At the PBEsol on HSE06 geometries level, the complex formed by zinc on a lattice site and zinc on a lattice site in Si-I (charge +1, spin 1/2, about C2h symmetry, nucleus: Si with 3 Si at 2.34 to 2.36 Å and 1 Zn at 2.37 Å, with the most spin, mean of 2 alike) (remark: probably depends on the cell's size; sensitive to the k-mesh) shows a net spin within the atom's Voronoi cell of 0.076 electrons.